Simulation summary

formula & space group & system & method & result \\
\hline
CuSiP2 & I-42d, No. 122 & with the lattice vectors of CuGeP2 & r²SCAN & lowest optical phonon at the zone centre (negative if imaginary) 113.7 cm⁻¹ \\
TaW2Ga & P4/mmm, No. 123 & - & PET-OMAD-S (machine-learned potential) & lowest optical phonon at the zone centre (negative if imaginary) 125.7 cm⁻¹ \\
Cu2ZnIn2Se4S & Cm & - & GGA-PBEsol & lowest optical phonon at the zone centre (negative if imaginary) 40.88 cm⁻¹ \\
InAlN2 & R3m & +0.8% biaxial strain in the (10-10) plane & GGA-PBEsol & lowest optical phonon at the zone centre (negative if imaginary) 138.5 cm⁻¹; mean lattice thermal conductivity at 300 K 76.72 W/(m K); lattice thermal conductivity across the c axis at 300 K 85.43 W/(m K); lattice thermal conductivity along the c axis at 300 K 59.32 W/(m K); mean lattice thermal conductivity at 300 K with a single isotope of each element 77.51 W/(m K) \\
NaKSeO4 & I-4 & - & GGA-PBEsol & lowest optical phonon at the zone centre (negative if imaginary) 55.61 cm⁻¹ \\
Rh3Sn & Pm-3m, No. 221 & - & vdW-DF3-opt1 & lowest optical phonon at the zone centre (negative if imaginary) 123.5 cm⁻¹ \\
InS & Pnnm & +1% biaxial strain in the (001) plane & r²SCAN & lowest optical phonon at the zone centre (negative if imaginary) 42.65 cm⁻¹; mean electronic relative permittivity 7.754; long-wavelength refractive index (mean over directions) 2.785 \\
Mg2Pb4TeSSe4 & C2/m, No. 12 & - & GGA-PBEsol & lowest optical phonon at the zone centre (negative if imaginary) 31.28 cm⁻¹ \\